Simulation summary

Crystal  Case  Functional  Interatomic distance R(Pt-O) for the bond cleaved during the reaction [angstrom]  Bond order (Mayer) of the Pt–O bond broken on going from reactants to products  Interatomic distance R(Si-H) for the bond cleaved during the reaction [angstrom]  Bond order (Mayer) of the Si–H bond broken on going from reactants to products  Pt–H distance (bond formed in the reaction) [angstrom]  Pt-H MBO (bond formed on reaction)
transition state of the gas-phase ligand exchange Pt(acac)2 + SiH(CH3)3 → PtH(acac) + Si(CH3)3(OC(CH3)(CHC(CH3)(O)))  singlet path, step 1 of 2; acac: acetylacetonate  ωB97X-D3(BJ)  1.99  0.78  1.52  0.70  1.86  0.27